Calculated properties

compound	symmetry	case	theory	result
Ba3Sr3Pb2SbGe3	C2	+1% biaxial strain in the (010) plane	DFT (PBEsol)	electronic density of states near the Fermi level (within about 0.4 eV) 0.549 states/eV per atom; strain energy 1.546 meV/atom; mean in-plane normal stress in the tension-positive convention 0.702 GPa
monoclinic HfZrTaNbSn2	C2	-	BLYP	electronic density of states near the Fermi level (within about 0.4 eV) 0.609 states/eV per atom
tetragonal CoPt2Cu	P4/mmm	-	EAM (force field)	lowest optical phonon frequency at Γ (imaginary shown as negative) 79.36 cm^-1
tetragonal RuCoCuAl	P4mm	shear strain of +3% between the [001] and [110] directions	PBEsol+DMFT	largest screened d-shell local moment in the paramagnetic phase 0.502 Bohr magnetons; largest instantaneous d-electron local moment 1.497 Bohr magnetons; mass enhancement factor 1.594
BaZrV2O8	P-3m1	-	PET-OMat-S (machine-learned potential)	V/N 17.5 Å^3/atom
Li4MnVAs3O12	P1	-	DFT (PBEsol)	V/N 12.1 Å^3/atom
monoclinic MnCo2Pt8	C2/m	-	vdW-DF-cx	electronic density of states near the Fermi level (within about 0.4 eV) 1.156 states/eV per atom; near-E_F spin polarization -16.62 %; largest atomic spin magnetic moment 3.642 Bohr magnetons
monoclinic RhCo6	C2/m	-	r2SCAN meta-GGA	V/N 11.4 Å^3/atom